Computed values

## YNiPb (space group Pnma)
DFT-r2SCAN results
mean on site force constant (Y): 88 N/m
mean on site force constant (Ni): 73 N/m
mean on site force constant (Pb): 137 N/m